Computed values

HSE06 predicts that Na3MnH6 (R-3) (-3.6% biaxial strain in the (11-20) plane, other dimensions held) has a theoretical bandgap of 2.5 eV.
DD-r2SCANH gives Rb2TeBr4I2 (C2/m) a theoretical bandgap of 3.0 eV.
r2SCAN+SOC predicts that MgWRh2 (P4/mmm) (+4.5% biaxial strain in the (100) plane, other dimensions held) has a theoretical bandgap of 0.0 eV.
r2SCAN+SOC predicts that Sc2RuAg2 (I4/mmm) has a theoretical bandgap of 0.0 eV.
HSE06 predicts that Si7C (Amm2) (-1% biaxial strain in the (010) plane) has a theoretical bandgap of 0.0 eV.
WC gives HfNbMo2 (P4/mmm) a theoretical bandgap of 0.0 eV.
DSH predicts that HgZn4SeTe4 (Cm) has a theoretical bandgap of 1.6 eV.
AM05 gives K2SnF6 (P-31m) a theoretical bandgap of 5.7 eV.
HSE06 gives ordered Sn0.5Ge0.5Se2 (I-4) a theoretical bandgap of 2.4 eV.
PBEsol gives zinc-blende BeS (F-43m) (-2% biaxial strain in the (110) plane) a theoretical bandgap of 2.6 eV. Experiment gives unstrained BeS (F-43m) a band gap of 5.5 eV.
MS1 gives RbO2Cl (Cmcm) a theoretical bandgap of 3.2 eV.
HISS predicts that BaAuO2 (P63/mmc) (+3.38% shear strain between [0001] and [11-20]) has a theoretical bandgap of 0.0 eV.
sX-LDA predicts that Pt3Se4S4 (R3) has a theoretical bandgap of 0.0 eV.
rev-vdW-DF2 predicts that CuIr3 (Cmmm) has a theoretical bandgap of 0.0 eV.
HSE06 gives AgLi2LaP2 (P-3m1) (+3% uniaxial strain along [0001]) (remark: doubtful: the k-points may have missed a band edge, or a crossing of bands) a theoretical bandgap of 0.8 eV.
HSE06 predicts that Ta3CrMo2 (P4/mmm) has a theoretical bandgap of 0.0 eV.
GW (G0W0 from PBEsol) predicts that K2GeBr4 (C2/m) (on the lattice of K2SnBr4) has a theoretical bandgap of 3.7 eV.
HISS+SOC gives B4PAs2Sb (Pmm2) a theoretical bandgap of 1.6 eV.
HSE06 gives NaAgBe2Sb2 (C2/m) a theoretical bandgap of 0.8 eV.
r2SCAN+rVV10 predicts that KAuC2 (P42/mmc) has a theoretical bandgap of 2.1 eV.
HSE06 gives In2P3N5 (I-4m2) (at 2 GPa) a theoretical bandgap of 0.0 eV.
HSE06 predicts that CsLaS2 (R-3m) (on the lattice of CsErS2) has a theoretical bandgap of 3.0 eV.
HSE06 predicts that ordered Sn0.125Ge0.125Si0.75 (R3) has a theoretical bandgap of 0.0 eV.
HSE06 predicts that Cs2Li2Cd2Te3Se (C2) has a theoretical bandgap of 2.4 eV.